compound; case; theory; remark; result
SiO2(101) (α-cristobalite, single SiOH: 4.9 nm⁻²); "C atom (in C3H9AlNO; bonded to H, O and 2 C) of the adsorbed product of the step O-AlMe(OiPr)* + NH3 → O-Al(NH2)(OiPr)* + CH4 (earlier: AlMe2(OiPr) monomer binds at O-H and loses Me as CH4), adsorbed at an areal density of 0.61/nm²"; r²SCAN ΔSCF on r²SCAN+rVV10 geometries; "its lab check passed, but had no case like this; the product may have lower forms"; core-level C 1s binding energy (from the vacuum level of the adsorbate-free surface, calibrated to one measured line) 291.96 eV
β-Si3N4(0001) surface with 6.0 NH2 and 6.0 NH groups per nm²; "C atom (in C7H13N2Zr; bonded to H, 2 C and Zr; one of 5 alike) of the adsorbed product of the step N-Zr(C5H5)(NMe2)2* + NH3 → N-Zr(C5H5)(NH2)(NMe2)* + HNMe2 (earlier: ZrCp(NMe2)3 binds at N-H and loses NMe2 as HNMe2), adsorbed at an areal density of 0.67/nm²"; r²SCAN ΔSCF on r²SCAN+rVV10 geometries; "its lab check passed, but had no case like this; the product may have lower forms"; core-level C 1s binding energy (from the vacuum level of the adsorbate-free surface, calibrated to one measured line) 288.89 eV
adsorbate-free Mo (110) facet; C atom (bonded to 3 H and C) of intact adsorbed EtOH, adsorbed at an areal density of 0.89/nm²; RPBE ΔSCF on r²SCAN+rVV10 geometries; -; core-level C 1s binding energy (from the Fermi level, calibrated to one measured line) 285.65 eV
(100)-oriented Si0.5Ge0.5 with a bare surface (tilted dimers, p(2×2) superstructure); "C atom (bonded to H and 2 C; one of 3 alike) of intact adsorbed pyridine, adsorbed at an areal density of 0.82/nm²"; PBEsol ΔSCF on r²SCAN+rVV10 geometries; "one random arrangement of the alloy; less sure, as electrons probably drifted into a level that the hole pulls down"; core-level C 1s binding energy (from the vacuum level of the adsorbate-free surface, calibrated to one measured line) 290.34 eV
bare Rh(111); "C atom (bonded to 2 H and 2 C; C-C 1.52 Å) of intact adsorbed BuSH, coverage 1.01 per nm²"; r²SCAN ΔSCF on r²SCAN+rVV10 geometries; "its lab check passed, but had no case like this; at best metastable, as a reacted form is lower"; core-level C 1s binding energy (from the Fermi level, calibrated to one measured line) 284.61 eV
HfO2(-111) (monoclinic, hydroxylated, 2.3 terminal OH nm⁻² + 2.3 bridging OH nm⁻²); "C atom (bonded to H and 2 C; one of 5 alike) of intact adsorbed PhSH, adsorbed at an areal density of 0.76/nm²"; PBEsol ΔSCF on r²SCAN+rVV10 geometries; its lab check passed, but had no case like this; core-level C 1s binding energy (from the vacuum level of the adsorbate-free surface, calibrated to one measured line) 289.75 eV
gaseous diethyltellurium (TeEt2); "C atom (bonded to 3 H and C; one of 2 alike), isolated molecule"; RPBE ΔSCF on r²SCAN+rVV10 geometries; its lab check passed, but lacked some of these elements; "core-level C 1s binding energy (from the vacuum level, calibrated to one measured line) 290.57 eV; core-level C 1s binding-energy shift (relative to C bonded to 4 H in gaseous CH4) -0.27 eV"
adsorbate-free Si(100) with buckled Si-Si dimers in a p(2×2) arrangement; C atom (bonded to 3 C) of intact adsorbed Pt(MeCp)Me3, adsorbed at an areal density of 0.85/nm²; PBEsol ΔSCF on r²SCAN+rVV10 geometries; "its lab check passed, but had no case like this; partly dissociated, with a bond stretched by over 18%; at best metastable, as a reacted form is lower; less sure, as electrons probably drifted into a level that the hole pulls down"; core-level C 1s binding energy (from the vacuum level of the adsorbate-free surface, calibrated to one measured line) 289.55 eV
adsorbate-free (111) surface of CoSi2 with Si/Co/Si as its top three atomic layers; C atom (bonded to 3 C and Pt) of intact adsorbed Pt(MeCp)Me3, adsorbed at an areal density of 0.91/nm²; PBEsol ΔSCF on r²SCAN+rVV10 geometries; its lab check passed, but had no case like this; core-level C 1s binding energy (from the Fermi level, calibrated to one measured line) 285.19 eV
Ru(0001), with a quarter layer of O in hcp hollows (2×2); C atom (bonded to H, 2 C and Ru, and to Ru of the surface) of intact adsorbed Ru(EtCp)2, coverage 0.99 per nm²; RPBE ΔSCF on r²SCAN+rVV10 geometries; its lab check passed, but had no case like this; core-level C 1s binding energy (from the Fermi level, calibrated to one measured line) 284.50 eV
bare (110) face of InP; C atom (bonded to H and 2 C) of intact adsorbed acetylacetone (enol), adsorbed at an areal density of 0.68/nm²; r²SCAN ΔSCF on r²SCAN+rVV10 geometries; "its lab check passed, but had no case like this; less sure, as electrons probably drifted into a level that the hole pulls down"; core-level C 1s binding energy (from the vacuum level of the adsorbate-free surface, calibrated to one measured line) 289.92 eV
clean C54 TiSi2(001) surface; C atom (bonded to 3 H and C) of intact adsorbed EtOH, adsorbed at an areal density of 0.64/nm²; RPBE ΔSCF on r²SCAN+rVV10 geometries; "its lab check passed, but had no case like this; the thin slab distorts; the surface is metastable, as it has a lower form; the hole is probably overscreened in this small cell"; core-level C 1s binding energy (from the Fermi level, calibrated to one measured line) 286.09 eV
(0001) face of AlN with three quarters of its outermost aluminum atoms bound to NH2 and the remainder to NH3; "C atom (bonded to 3 H and Al; one of 2 alike) of intact adsorbed AlMe2Cl, adsorbed at an areal density of 1.00/nm²"; r²SCAN ΔSCF on r²SCAN+rVV10 geometries; "its lab check passed, but had no case like this; the slab has an unscreened polarization field; the slab's own field lowers the top's lines by roughly 0.55 eV against the substrate's"; core-level C 1s binding energy (from the vacuum level of the adsorbate-free surface, calibrated to one measured line) 287.07 eV
(0001)-oriented wurtzite-phase ZnO, surface-hydroxylated to 5.6 bridging OH groups/nm²; C atom (bonded to N and 2 C) of intact adsorbed aniline, adsorbed at an areal density of 0.92/nm²; r²SCAN ΔSCF on r²SCAN+rVV10 geometries; "the slab has an unscreened polarization field; the slab's own field lowers the top's lines by roughly 0.2 eV against the substrate's; a bond of the surface opens"; core-level C 1s binding energy (from the vacuum level of the adsorbate-free surface, calibrated to one measured line) 289.77 eV
hydroxylated α-Al2O3 (0001) facet with bridge-bonded OH at a surface concentration of 15.3/nm²; "C atom (in C3H8AlO2; bonded to H, O and 2 C) of the adsorbed product of the step O-AlMe(OiPr)* + H2O → O-Al(OH)(OiPr)* + CH4 (earlier: AlMe2(OiPr) monomer binds at O-H and loses Me as CH4), adsorbed at an areal density of 0.73/nm²"; PBEsol ΔSCF on r²SCAN+rVV10 geometries; "its lab check passed, but had no case like this; the product may have lower forms"; core-level C 1s binding energy (from the vacuum level of the adsorbate-free surface, calibrated to one measured line) 290.55 eV
bare (100) face of TiN; "C atom (in C3H5O2; bonded to 2 H and 2 C) of reacted EtCOOH (split into C3H5O2 (on Ti) and H (on Ti)), adsorbed at an areal density of 0.86/nm²"; r²SCAN ΔSCF on r²SCAN+rVV10 geometries; "its lab check passed, but had no case like this; other products may be lower; the hole is probably overscreened in this small cell; a charge-transfer final state, so the main line may lie higher"; core-level C 1s binding energy (from the Fermi level, calibrated to one measured line) 286.26 eV
gaseous acetic acid (AcOH); C atom (bonded to 3 H and C), single molecule in vacuum; PBEsol ΔSCF on r²SCAN+rVV10 geometries; -; "core-level C 1s binding energy (from the vacuum level, calibrated to one measured line) 291.56 eV; core-level C 1s binding-energy shift (relative to C bonded to 4 H in gaseous CH4) 0.72 eV"
clean (010) face of orthorhombic NiSi (Pnma, shortest axis b); "C atom (in CH3; bonded to 3 H, and to Si of the surface; 1.9 Å above the adsorbate-free surface's top heavy atom) of reacted GaMe3 (split into CH3Ga (on Ni and Si) and 2 × CH3 (on Si)), adsorbed at an areal density of 0.89/nm²"; RPBE ΔSCF on r²SCAN+rVV10 geometries; "its lab check passed, but had no case like this; the thin slab distorts; the surface is metastable, as it has a lower form; other products may be lower"; core-level C 1s binding energy (from the Fermi level, calibrated to one measured line) 283.55 eV
adsorbate-free W (110) facet; "C atom (in C2H5Zn; bonded to 3 H and C) of reacted ZnEt2 (split into C2H5Zn (on W) and C2H5 (on W)), adsorbed at an areal density of 0.88/nm²"; r²SCAN ΔSCF on r²SCAN+rVV10 geometries; "its lab check passed, but had no case like this; other products may be lower; a charge-transfer final state, so the main line may lie higher"; core-level C 1s binding energy (from the Fermi level, calibrated to one measured line) 284.27 eV
gaseous 1-dimethylamino-2-propanol (Hdmap); C atom (bonded to H, O and 2 C), single molecule in vacuum; RPBE ΔSCF on r²SCAN+rVV10 geometries; -; "core-level C 1s binding energy (from the vacuum level, calibrated to one measured line) 291.78 eV; core-level C 1s binding-energy shift (relative to C bonded to 4 H in gaseous CH4) 0.94 eV"
bare monoclinic ZrO2(-111); "C atom (bonded to 3 H and Si; one of 3 alike) of intact adsorbed SiMe3(NMe2), coverage 0.75 per nm²"; r²SCAN ΔSCF on r²SCAN+rVV10 geometries; its lab check passed, but had no case like this; core-level C 1s binding energy (from the vacuum level of the adsorbate-free surface, calibrated to one measured line) 289.83 eV
a-InGaZnO4 with OH coverage of 6.9 nm⁻²; "C atom (bonded to H, 2 C and Mg; C-C 1.42 Å, C-Mg 2.34 Å; one of 5 alike) of intact adsorbed MgCp2, adsorbed at an areal density of 0.86/nm²"; r²SCAN ΔSCF on r²SCAN+rVV10 geometries; "its lab check passed, but had no case like this; one small patch, and a learned potential made the glass; the surface is metastable, as it has a lower form; partly dissociated, with a bond stretched by over 18%; a bond of the surface opens"; core-level C 1s binding energy (from the vacuum level of the adsorbate-free surface, calibrated to one measured line) 288.54 eV
adsorbate-free Ir (111) facet; "C atom (in C4H10NSi; bonded to 3 H and C; one of 2 alike) of reacted SiH3(NEt2) (split into C4H10NSi (on Ir) and 3 × H (on Ir)), adsorbed at an areal density of 0.98/nm²"; RPBE ΔSCF on r²SCAN+rVV10 geometries; "its lab check passed, but had no case like this; other products may be lower; the hole is probably overscreened in this small cell; a charge-transfer final state, so the main line may lie higher"; core-level C 1s binding energy (from the Fermi level, calibrated to one measured line) 284.70 eV
adsorbate-free Cu (111) facet; "C atom (in CO; bonded to O, and to 3 Cu of the surface) of the adsorbed product of the step Mo(CO)6 → Mo(CO)5* + CO*, adsorbed at an areal density of 1.14/nm²"; r²SCAN ΔSCF on r²SCAN+rVV10 geometries; "its lab check passed, but had no case like this; the product may have lower forms"; core-level C 1s binding energy (from the Fermi level, calibrated to one measured line) 285.61 eV